Simulation summary

r2SCAN run on Sc₄CoSn (C2/c), 119Sn Mössbauer spectrum finished: Sn Mössbauer shift δ (w.r.t. CaSnO₃ or SnO₂) = 1.76 mm/s, QS(Sn) = -1.11 mm/s, electric field gradient Vzz at Sn = 13.3 ×10²¹ V/m², quadrupole asymmetry parameter for tin = 0.23